Calculated properties

Crystal & Space group & System & Functional & Remark & Result \\
\hline
YCuOS & No. 25 & +2.4% biaxial strain in the (001) plane, other dimensions held & PBEsol & - & energy relative to the unstrained cell 14.49 meV/atom \\
Hf2Rh3Zn3 & No. 99 & +1.5% biaxial strain in the (001) plane, other dimensions held & PET-OMAD-S (machine-learned potential) & - & energy relative to the unstrained cell 6.859 meV/atom; mean in-plane stress, positive in tension 4.620 GPa \\
ScPb2SbO6 & No. 123 & -2% uniaxial strain along [110] & MACE-MPA-0 (machine-learned potential) & - & energy relative to the unstrained cell 3.953 meV/atom; uniaxial stress, positive in tension -4.707 GPa \\
Ti2CS2 & No. 139 & -0.5% biaxial strain in the (001) plane & optB88-vdW & - & energy relative to the unstrained cell 0.802 meV/atom; mean in-plane stress, positive in tension -1.686 GPa \\
Zn5S3SeTe & No. 160 & -2.4% biaxial strain in the (0001) plane & MACE-MPA-0 (machine-learned potential) & - & energy relative to the unstrained cell 9.666 meV/atom; mean in-plane stress, positive in tension -2.950 GPa \\
ZnTe & - & +3% biaxial strain in the (001) plane, other dimensions held & bond-order (force field) & - & energy relative to the unstrained cell 16.91 meV/atom; mean in-plane stress, positive in tension 2.971 GPa \\
CdAlGaS4 & No. 3 & +2% uniaxial strain along [100], other dimensions held & PBE & - & energy relative to the unstrained cell 1.244 meV/atom; uniaxial stress, positive in tension 1.078 GPa \\
ScTaCl8 & P2 & +4.5% shear strain between [010] and [100] & PET-MAD-S 1.6+D3(BJ) (machine-learned potential) & - & energy relative to the unstrained cell 1.942 meV/atom; shear stress 0.528 GPa \\
SnO & No. 31 & +1.8% shear strain between [001] and [100] & PBE+D3(BJ) & - & energy relative to the unstrained cell 0.447 meV/atom; shear stress 0.428 GPa \\
CdTe & - & -0.5% uniaxial strain along [001] & PET-OMAD-S (machine-learned potential) & - & energy relative to the unstrained cell 0.043 meV/atom; uniaxial stress, positive in tension -0.097 GPa \\
alpha-Ga4GeO8 & C2/m & +1% biaxial strain in the (010) plane & MACE-MPA-0 (machine-learned potential) & - & energy relative to the unstrained cell 1.796 meV/atom; mean in-plane stress, positive in tension 2.526 GPa \\
FePtPdNi & No. 47 & +2.4% biaxial strain in the (010) plane & EAM (force field) & - & energy relative to the unstrained cell 7.172 meV/atom; mean in-plane stress, positive in tension 3.491 GPa \\
Sn2SiGeSe8 & - & sheet, +4.8% biaxial strain in its plane & PW91 & - & energy relative to the unstrained cell 43.41 meV/atom; mean in-plane stress, positive in tension 3.278 N/m \\
Cd3Hg2S2Te3 & No. 8 & -3% biaxial strain in the (001) plane & r2SCAN & doubtful: it includes the strain energy of another functional's geometry & energy relative to the unstrained cell 21.58 meV/atom \\
Ba6SiGeO10 & I-42m & +1% biaxial strain in the (110) plane, other dimensions held & PBEsol & - & energy relative to the unstrained cell 1.741 meV/atom; mean in-plane stress, positive in tension 1.845 GPa \\
CaB6 & No. 221 & +1.6% biaxial strain in the (110) plane & PET-OMat-S+D3(BJ) (machine-learned potential) & - & energy relative to the unstrained cell 4.383 meV/atom; mean in-plane stress, positive in tension 4.218 GPa \\